Calculated properties

## amorphous MoO$_{3}$ with an OH density of 4.1 nm⁻², as a model of native Mo oxide, MoOCl4 adsorbed, 1.46 nm² supercell
r2SCAN+rVV10 results
remark: one patch of a glass that a learned potential made
shortest distance from the molecule's Mo to the surface's O: 2.36 Å
shortest distance from the molecule's Cl to the surface's H: 2.20 Å
maximum adsorption-induced Mo–Cl bond stretching in the molecule: 5 %
Bader charge of the adsorbate: 0.04 e

## amorphous Al2O3 with 7.2 OH per nm², MoO2Cl2 adsorbed on a full inhibitor layer of tris(dimethylamino)(methyl)silane (bound by SiMe(NMe2)3 + H* → SiC5H15N2* + C2H7N; 1.8 per nm²), less one molecule per cell,, 1.11 nm² cell
r2SCAN+rVV10 results
remark: one patch of a glass that a learned potential made; the slab has a lower form
shortest distance from the molecule's Mo to the surface's O: 2.19 Å
shortest distance from the molecule's O to the surface's Al: 1.98 Å
height of the precursor's Mo relative to the undisturbed layer's topmost non-H atom: -1.8 Å
Bader charge of the adsorbate: -0.22 e